| Compound | Symmetry | Case | Method | Remark | Result |
|---|---|---|---|---|---|
| FePd$_{3}$ | R$\bar{3}$m, No. 166 | (11$\bar{2}$0) surface, 5.4 Å film | HSE | doubtful: the cells may be in different spin or electronic states, so their differences needn't come from the stated change | density of states within about 0.2 eV of the Fermi level 0.416 states/eV per atom; spin polarisation near the Fermi level -47.42 %; largest spin moment on one atom 3.487 μB |
| HfZr$_{4}$Ag | P4/mmm, No. 123 | (110) surface, 4.4 Å film | HSE | - | density of states within about 0.2 eV of the Fermi level 0.868 states/eV per atom |
| NbMo | Pm$\bar{3}$m, No. 221 | (110) surface, 11.3 Å film | WC | - | density of states within about 0.2 eV of the Fermi level 0.842 states/eV per atom |
| LaYAgAl | P4mm, No. 99 | - | r²SCAN | - | density of states within about 0.2 eV of the Fermi level 0.672 states/eV per atom; mean Fermi velocity 3.453 10⁵ m/s |
| ScRhAs | P$\bar{6}$2m, No. 189 | - | HSE03 | - | density of states within about 0.2 eV of the Fermi level 0.559 states/eV per atom |
| SrAl | R$\bar{3}$m, No. 166 | (11$\bar{2}$0) surface, 11.2 Å film | HSE | - | density of states within about 0.2 eV of the Fermi level 0.671 states/eV per atom |
| V2Mo3Cr4 | P-3m1 | (10-10) surface, 10.9 Å film | r2SCAN+rVV10 | - | density of states within about 0.2 eV of the Fermi level 0.679 states/eV per atom |
| Sr2Ag | Pnma | (100) surface, 8.8 Å film | rev-vdW-DF2 | - | density of states within about 0.2 eV of the Fermi level 0.751 states/eV per atom |
| NbCoNiAl | F$\bar{4}$3m, No. 216 | (110) surface, 10.4 Å film | GGA-PBEsol | - | density of states within about 0.2 eV of the Fermi level 0.924 states/eV per atom; spin polarisation near the Fermi level -5.97 %; largest spin moment on one atom 0.513 μB |
| Mn$_{2}$Fe | C2/m, No. 12 | (100) surface, 4.3 Å film | r²SCAN | - | density of states within about 0.2 eV of the Fermi level 1.401 states/eV per atom |
| TiAsS$_{4}$ | P2/m, No. 10 | nanosheet, 1 layer | DFT-LDA | - | density of states within about 0.2 eV of the Fermi level 0.425 states/eV per atom |
| Ca$_{4}$S$_{3}$ | R$\bar{3}$m, No. 166 | (10$\bar{1}$1) surface, 6.8 Å film | N12 | doubtful | density of states within about 0.2 eV of the Fermi level 0.432 states/eV per atom |
| MoCu | P4/mmm, No. 123 | - | MS1 | - | density of states within about 0.2 eV of the Fermi level 0.727 states/eV per atom; mean Fermi velocity 5.615 10⁵ m/s |
| LaNbSi$_{3}$ | P6$_{3}$/mmc, No. 194 | (11$\bar{2}$0) surface, 9.3 Å film | GGA-PBEsol | - | density of states within about 0.2 eV of the Fermi level 0.752 states/eV per atom |
| FeCo$_{2}$Ni$_{2}$ | I4mm, No. 107 | - | HSE | - | density of states within about 0.2 eV of the Fermi level 0.380 states/eV per atom; spin polarisation near the Fermi level -47.15 %; largest spin moment on one atom 3.108 μB |
| Au$_{2}$Al | Fm$\bar{3}$m, No. 225 | (110) surface, 4.2 Å film | r²SCAN | - | density of states within about 0.2 eV of the Fermi level 0.301 states/eV per atom |
| Ta$_{5}$W$_{4}$Cu | P4/mmm, No. 123 | (101) surface, 12.6 Å film | SG4 | - | density of states within about 0.2 eV of the Fermi level 0.857 states/eV per atom |
| MnFe4 | I4/mmm | - | r2SCAN-L | - | density of states within about 0.2 eV of the Fermi level 0.760 states/eV per atom; spin polarisation near the Fermi level 38.45 %; largest spin moment on one atom 2.440 μB |
| HfTiV$_{2}$N$_{4}$ | R3m, No. 160 | (11$\bar{2}$0) surface, 4.5 Å film | r²SCAN | - | density of states within about 0.2 eV of the Fermi level 0.578 states/eV per atom |
| Zr3TiAs4 | P3m1 | (11-20) surface, 7.5 Å film | r2SCAN+SOC | - | density of states within about 0.2 eV of the Fermi level 0.630 states/eV per atom |
| Fe$_{5}$Co$_{3}$ | I4/mmm, No. 139 | (100) surface, 9.9 Å film | r²SCAN | - | density of states within about 0.2 eV of the Fermi level 0.489 states/eV per atom; largest spin moment on one atom 3.107 μB |
| Mn$_{2}$Rh$_{3}$Ge | P$\bar{3}$m1, No. 164 | - | r²SCAN | - | density of states within about 0.2 eV of the Fermi level 0.257 states/eV per atom; spin polarisation near the Fermi level 49.43 %; shear modulus (Hill average) 96.23 GPa; Young's modulus (Hill average) 248.1 GPa; elastic constant C11 331.8 GPa; elastic constant C12 136.5 GPa |
| LaRhSb$_{2}$ | P4/nmm, No. 129 | - | rev-vdW-DF2 | - | density of states within about 0.2 eV of the Fermi level 0.746 states/eV per atom |
| Ti3Sn2N5 | C2/m | (100) surface, 5.0 Å film | GGA-PBEsol | - | density of states within about 0.2 eV of the Fermi level 0.237 states/eV per atom |
| TaAu5 | C2/m | (100) surface, 17.9 Å film | GGA-PBEsol | - | density of states within about 0.2 eV of the Fermi level 0.481 states/eV per atom |
| Mg$_{2}$LaPd | Cmcm, No. 63 | (110) surface, 11.9 Å film | optB88-vdW | - | density of states within about 0.2 eV of the Fermi level 0.759 states/eV per atom |
| NbRhNi | Amm2, No. 38 | - | HSE | - | density of states within about 0.2 eV of the Fermi level 0.394 states/eV per atom |
| ordered Ta$_{0.5}$Nb$_{0.5}$Mo | Cmm2, No. 35 | (100) surface, 9.5 Å film | r²SCAN | - | density of states within about 0.2 eV of the Fermi level 1.005 states/eV per atom |
| Heusler MgNi$_{2}$Sb | - | - | GGA-PBEsol | - | density of states within about 0.2 eV of the Fermi level 0.421 states/eV per atom; mean Fermi velocity 6.309 10⁵ m/s |
| YPtSn | P$\bar{6}$2m, No. 189 | (10$\bar{1}$0) surface, 6.4 Å film | HSE | doubtful | density of states within about 0.2 eV of the Fermi level 0.494 states/eV per atom |
| Hf2TiNbN4 | I-4m2 | (100) surface, 6.6 Å film | r²SCAN | - | density of states within about 0.2 eV of the Fermi level 0.404 states/eV per atom |
| LaYBi | P4/nmm, No. 129 | (100) surface, 11.5 Å film | DFT-LDA | - | density of states within about 0.2 eV of the Fermi level 1.336 states/eV per atom |